## CH$_3$OH* dissociation to CH$_2$OH* + H* on F/Mo(110) with 10.7 F atoms/nm², 1.12 nm² surface supercell
rev-vdW-DF2 results
remark: this method missed its lab check on clean surfaces' barriers; the layer has a lower arrangement that the search missed; the barrier may be too high, as the path starts above the reactants' lowest state; counts from the reactant's rearranged layer; the top may be too high, as its layer is in a higher form than the reactant's
energy of the transition state less that on the clean surface, both relative to the gas: 0.28 eV

## amorphous InGaZnO4 (cooled at 3 K/ps), O atom (bonded to 2 In and 1 Ga; 3.36 Å from the defect) at an O vacancy (charge 0; the missing O was bonded to 2 Ga and 1 Zn; nearest metals Ga at 1.4 Å, Zn at 1.4 Å, Ga at 2.1 Å, Zn at 3.5 Å and Zn at 3.6 Å)
HSE06 on r2SCAN geometries results
remark: such values missed their lab check; a learned potential made the glass
quadrupole coupling C_Q of ¹⁷O: 3.84 MHz

## cleavage of the Si-N bond in Si(OH)$_3$-NHSiH$_3$ (a Si3N4 model cluster) by aqueous F⁻, extra explicit waters: 3, etchant: 1 M, mechanism: associative
ωB97M-V/C-PCM//B3LYP-D4 results
remark: this method missed its lab check
Gibbs energy of the reactant complex relative to the separated reactants (25 °C): 4.5 kJ/mol
Gibbs energy of the first transition state relative to the separated reactants (Si-F forms, 25 °C): 40.4 kJ/mol
Gibbs energy of the first intermediate relative to the separated reactants (adduct, 25 °C): 18.3 kJ/mol
Gibbs energy of the second transition state relative to the separated reactants (H transfer, 25 °C): 60.3 kJ/mol
Gibbs energy of the second intermediate relative to the separated reactants (adduct, 25 °C): 55.6 kJ/mol
Gibbs energy of the third intermediate relative to the separated reactants (adduct, 25 °C): 42.5 kJ/mol

## the gas-phase dissociative ionization e⁻ + HfCp2(NH2)2 → HfCp2(NH2)⁺ + NH2 + 2 e⁻
PBE0-D3(BJ)//ωB97X-D3(BJ) results
remark: not checked against measurements
thermochemical threshold energy at 0 K: 8.87 eV

## gaseous RuCpEt⁺, doublet, cation of: (cyclopentadienyl)(ethyl)ruthenium
ωB97X-D3(BJ) results
zero-point energy: 4.092 eV

## Ru(0001) (clean surface), reaction Ru(EtCp)2 → C14H17Ru* + H* (by C-H scission; Ru(EtCp)2 = bis(ethylcyclopentadienyl)ruthenium) at a full inhibitor layer of methoxytrimethylsilane (bound by SiMe3(OMe) → SiC4H11O* + ½ H2; 2.5 per nm²), less one molecule per cell,, 1.57 nm² surface unit cell, gas-phase pressure of 10 Pa
transition-state theory on r2SCAN+rVV10 results
remark: not checked against measurements; a higher saddle may lie on the way; with estimated vibrations
Arrhenius activation energy of the reaction from the adsorbed state (250 °C): 0.52 eV
log10 of the prefactor of the reaction from the adsorbed state in s⁻¹ (250 °C): 12.8
log10 of the rate constant of the reaction from the adsorbed state in s⁻¹ (250 °C): 7.8
log10 of the reverse rate constant in s⁻¹ (250 °C): 5.9
log10 of the reaction probability per collision (250 °C): -0.9

## AlCl₃ on clean GaSb(110), adsorbed as the whole molecule, 0.63 per square nanometre
r2SCAN+rVV10 results
deformation energy of the surface: 0.40 eV
deformation energy of the adsorbate: 1.04 eV
interaction energy of the deformed adsorbate and surface: -3.24 eV
nonlocal dispersion term of the adsorption energy: -0.35 eV
zero-point energy change on adsorption: 0.02 eV
highest harmonic wavenumber of the adsorbate: 535 cm-1

## Au_Mo defect in a free-standing 2H-MoS$_2$ monolayer
rev-vdW-DF2 results
remark: such values missed their lab check
transition level above valence band (0/-1): 1.29 eV
transition level below conduction band (0/-1): 0.44 eV
transition level relative to the vacuum level (0/-1): -4.87 eV
transition level above valence band (-1/-2): 2.21 eV
transition level below conduction band (-1/-2): -0.48 eV
transition level relative to the vacuum level (-1/-2): -3.95 eV

## SiF$_3$CH$_3$(ads) → SiF$_2$CH$_3$(ads) + F(ads) on the W(110) surface
rev-vdW-DF2 results
remark: this method missed its lab check; DFT didn't follow the whole path
activation barrier from the adsorbed reactant: 0.31 eV
energy of the transition state relative to the gas-phase reactant: 0.01 eV

## bromellite (BeO), In replacing Be (In$_\text{Be}$)
DD-RSH-CAM results
remark: a charge may not be stable; an unsure finite-size correction; the host's gap may be too wide; this method missed its lab check
transition level above valence band (-3/-5): 11.46 eV
transition level below conduction band (-3/-5): 0.21 eV

## N$_2$ adsorbed on the hydroxylated bixbyite Y$_2$O$_3$ (111) surface (3.1 bridging OH nm⁻²), undissociated, 0.52 molecules/nm²
rev-vdW-DF2//r2SCAN+rVV10 results
remark: not checked against measurements
adsorption energy (negative if bound): -0.22 eV

## Ir thermal ALD (CpIr(C2H4)2/purge/O$_2$/purge/H$_2$/purge) on Ir(111), doses: 10 Pa for 2 s then 100 Pa for 10 s then 100 Pa for 10 s, with 5 s purges
a mean-field microkinetic model on optB88-vdW//rev-vdW-DF2 (worse than guessing on published processes) results
remark: this model missed its lab check; the model has no sink for the precursor's carbon, so any that stays limits growth; no growth of Ir; that may be false, as this functional puts deposition too far uphill; the outcome rests on a by-product's vapour pressure, which is very unsure
net Ir growth per cycle (400 °C): 0.044 atoms/nm²

## gas-phase dissociative ionization e⁻ + SnH2(NMe2) → SnH2⁺ (as loosely held pieces) + NMe2 + 2 e⁻
PBE0-D3(BJ)//ωB97X-D3(BJ) results
remark: not checked against measurements
thermochemical threshold energy at 0 K: 9.35 eV

## w-Al$_{0.75}$Sc$_{0.25}$N with 6.25% Hf and 2.08% compensating vacancies on the cation sublattice, (0001) film, in-plane biaxial strain -3%, a single quasi-random Al$_{32}$Sc$_{12}$Hf$_3$N$_{48}$ configuration
LDA results
remark: not checked against measurements
lattice constant a: 3.160 Å
lattice constant c: 5.035 Å

## I2(ads) on clean Cu(111), coverage 1.14 per nm², reacted: split into 2 × I (on Cu), 1 I-I bond opened
r2SCAN+rVV10 results
shortest bond from adsorbate I to surface Cu: 2.65 Å

## 2H-stacked MoSe$_2$ (P63/mmc) in which arsenic substitutes for 1.56% of the selenium atoms (impurity density 5.0×10²⁰ cm⁻³), ordered uncharged dopants in a bulk layered crystal, r2SCAN+rVV10-optimized lattice of the undoped material, spin-orbit effects ignored
LAK on r2SCAN+rVV10 geometries results
remark: not checked against measurements
shift of the valence band edge on doping (aligned at the host's cores): 0.062 eV
spectral weight kept by the valence band edge: 96 %
share of the valence band edge on As: 2.0 %
shift of the conduction band edge on doping (aligned at the host's cores): 0.021 eV
spectral weight kept by the conduction band edge: 99 %
share of the conduction band edge on As: 0.2 %

## aqueous conversion of [Ga(C2H8N2)2(H2O)2]³⁺ (octahedral, singlet, ligand bound by 4 amine N) to [Ga(C2H8N2)(C2H9N2)(OH)(H2O)2]³⁺ (octahedral, singlet, ligand bound by 3 amine N, protonated at amine N), balanced by liquid water; ligand, in any protonation state: ethylenediamine
r2SCAN-D4/SMD//B3LYP-D4 with no outer waters results
remark: not checked against measurements
standard Gibbs energy change at 25 °C: 10.5 kJ/mol

## aqueous-phase reaction of HF with the borosilicate glass cluster model Si(OH)$_3$-OB(OH)$_3$⁻ that breaks the Si–O bond, extra explicit waters: 3, etchant: 1 M, mechanism: associative
r2SCAN-D4/SMD//B3LYP-D4 results
remark: this method missed its lab check
Gibbs energy barrier at 25 °C (largest rise from the reactants or any minimum reached first): 57.8 kJ/mol
log10 of the Eyring rate per bond in s⁻¹ (25 °C, 1 mol/L of etchant): 2.7

## gas-phase oxidative addition Ru(chd)(CO)2 + CH4 → RuH(CH3)(chd)(CO)2, chd: 1,3-cyclohexadiene
transition-state theory with Eckart tunneling on ωB97M-V//ωB97X-D3(BJ) results
remark: this method missed its lab check on rates; may be far slower at low pressure
log10 of the reaction probability per collision (100 °C, high-pressure limit): -12.5
log10 of the reaction probability per collision (200 °C, high-pressure limit): -10.8
log10 of the reaction probability per collision (300 °C, high-pressure limit): -9.6
log10 of the reaction probability per collision (400 °C, high-pressure limit): -8.7

## reaction Al(CH3CH(CH2)CH3)3Cl* → Al(CH3CH(CH2)CH3)2Cl* + CH3CH(CH2)CH3* on Al-terminated γ-TiAl(110)
harmonic transition-state theory on RPBE//rev-vdW-DF2 results
remark: only an estimate, as no saddle converged
log10 of the forward rate constant in s⁻¹ (200 °C): 8.9
log10 of the forward rate constant in s⁻¹ (300 °C): 9.7
log10 of the forward rate constant in s⁻¹ (400 °C): 10.2
log10 of the backward rate constant in s⁻¹ (300 °C, per site at unit coverages): 6.7

## H-terminated Ge(111) (one H per surface Ge atom), etch step (*Ge)3GeF + HF(g) + HF(g) → (*Ge)2GeF2 + *GeH + HF(g) (HF breaking the Ge-Ge back bond, with a second HF as the proton's relay), 1.25 nm² supercell
r2SCAN+rVV10 results
length of the new Ge-F bond in the product: 1.76 Å
length of the new Ge-H bond in the product: 1.54 Å

## the reaction CoCl2* + H* → CoCl* + HCl* on Al/Co-terminated CoAl(110)
harmonic transition-state theory on r2SCAN+rVV10//rev-vdW-DF2 results
remark: the same calculation in rev-vdW-DF2 missed its lab check on barriers; the energy of spin polarization is rev-vdW-DF2's; the program warned about an electronic state; may be too high, as its change with spin is borrowed; the slab's lower magnetic state isn't used
log10 of the forward rate constant in s⁻¹ (200 °C, per site at unit coverages): -13.1
log10 of the forward rate constant in s⁻¹ (300 °C, per site at unit coverages): -8.3
log10 of the forward rate constant in s⁻¹ (400 °C, per site at unit coverages): -4.9
log10 of the backward rate constant in s⁻¹ (300 °C, per site at unit coverages): 6.5

## decomposition of surface-bound Al(CH$_3$CH(CH$_2$)CH$_3$)(C5H5) into adsorbed Al(CH$_3$CH(CH$_2$)CH$_3$) and cyclopentadienyl fragments on the (110) face of RhAl terminated by aluminum and rhodium
r2SCAN+rVV10//rev-vdW-DF2 results
remark: the same calculation in rev-vdW-DF2 missed its lab check
activation barrier from the adsorbed reactant: 0.33 eV

## gas-phase dissociation LaCl3(OMe2)⁺ → LaCl3⁺ + Me2O
ωB97M-V//ωB97X-D3(BJ) results
remark: not checked against measurements
dissociation energy at 0 K: 1.75 eV

## the gas-phase dissociative ionization e⁻ + MoCl2I → MoClI + Cl⁺ + 2 e⁻
B2GP-PLYP-D3(BJ)//ωB97X-D3(BJ) results
remark: not checked against measurements
thermochemical threshold energy at 0 K: 16.86 eV

## reaction MoH2Cp2* → MoHCp2* + H* on Si-terminated Mo3Si(110)
harmonic transition-state theory on optB88-vdW//rev-vdW-DF2 results
remark: the same calculation in rev-vdW-DF2 missed its lab check on barriers
log10 of the forward rate constant in s⁻¹ (200 °C): 10.1
log10 of the forward rate constant in s⁻¹ (300 °C): 10.8
log10 of the forward rate constant in s⁻¹ (400 °C): 11.3
log10 of the backward rate constant in s⁻¹ (300 °C, per site at unit coverages): 11.1
log10 of the reaction probability per collision from the gas (300 °C): 0.0

## SiOCH, modeled as methylated amorphous SiO$_2$ with 2.8 Si-CH$_3$ and 1.4 OH per nm², MoO2Cl2 adsorbed on a full inhibitor layer of acetylacetone (enol) (bound by Hacac + OH* → C5H7O2* + H2O; 0.7 per nm²), 1.45 nm² surface unit cell, gas-phase pressure of 10 Pa
transition-state theory on rev-vdW-DF2//r2SCAN+rVV10 results
remark: not checked against measurements; one patch of a glass that a learned potential made; the slab may have a lower form; with estimated vibrations
log10 of the equilibrium fractional coverage by the intact molecule, ignoring reactions (400 °C): -10.4

## reaction Hf(NH3)CpCl2* → Hf(NH3)CpCl* + Cl* on Hf/N-terminated HfN(100)
harmonic transition-state theory on r2SCAN+rVV10//rev-vdW-DF2 results
remark: the same calculation in rev-vdW-DF2 missed its lab check on barriers; the program warned about an electronic state
log10 of the forward rate constant in s⁻¹ (200 °C): 9.8
log10 of the forward rate constant in s⁻¹ (300 °C): 10.4
log10 of the forward rate constant in s⁻¹ (400 °C): 10.8
log10 of the backward rate constant in s⁻¹ (300 °C, per site at unit coverages): 8.7

## amorphous phase of In-Ga-Zn-O with 1:3:6 cation stoichiometry, Ga atom (with a share of the trapped electrons; neighbours O at 1.90, 1.92 and 1.92 Å; nearest metal Zn at 2.45 Å; 1.6 Å from the defect) at an O vacancy (charge 0; the missing O was bonded to 1 Ga and 2 Zn; nearest metals Zn at 1.6 Å, Ga at 1.6 Å, Zn at 2.2 Å, Zn at 2.6 Å and Ga at 3.3 Å)
HSE06 ΔSCF on r2SCAN geometries results
remark: not checked against measurements; a learned potential made the glass
core-level Ga 2p binding-energy shift (relative to its element's mean in the defect-free film): -0.51 eV

## the gas-phase dissociation LaH(vinyl)2⁻ → La(vinyl)2 + H⁻
ωB97M-V//ωB97X-D3(BJ) results
remark: not checked against measurements
dissociation energy at 0 K: 2.74 eV

## Mn on the Si sublattice at the (011) twin in C54 TiSi$_2$, 3.53 solute atoms per square nanometre, a-axis shortest, c-axis longest
GGA-PBEsol results
remark: the functionals differ on the solute's moment
magnetic moment of the Mn solute: 1.68 μB

## gas-phase dissociation InMe3(py) → InMe3 + pyridine, py: pyridine
B2GP-PLYP-D3(BJ)//ωB97X-D3(BJ) results
remark: not checked against measurements
bond dissociation energy at 0 K: 0.79 eV